tetragonal sulfur (S) (I4/mmm), under 3 GPa | optPBE-vdW | lowest optical phonon frequency at Γ (imaginary shown as negative) 191.3 1/cm
tetragonal LaCoPtSi2 (lanthanum cobalt platinum silicide) (P4/nmm), FM | DFT-r2SCAN | net magnetic moment μ 0.1 Bohr magnetons per atom
monoclinic Pd5S5O3 (Cm) | DFT-r2SCAN | DOS near EF (about ±0.4 eV) 0.416 states/eV per atom
tetragonal Li2YLuS4 (lithium yttrium lutetium sulfide) (I-4m2) | AM05 | theoretical smallest direct gap 1.891 eV
trirutile zinc tantalate | TPSS | strong-absorption onset (α = 10 μm⁻¹) 3.602 eV | R(589 nm) 18.47 % | refractive index at 589 nm 2.508 | optical constant k at λ = 589 nm 0.000 | refractive index at 193 nm 1.557 | optical constant k at λ = 193 nm 1.356
Cs2PdIClBr2 (Pm) | DFT-PBEsol | enthalpy of formation -1.3 eV per atom
orthorhombic Nb-Mo compound Nb5Mo (Cmmm), under 16 GPa | DFT-PBEsol | volume 16 Å3/atom
monoclinic BaSiSb2O8 (C2/m) | HSE06+BSE | electron–hole binding energy of the lowest direct excitonic state 0.910 eV | optical gap (lowest bright exciton) 3.077 eV | n(589 nm) with excitonic effects 1.939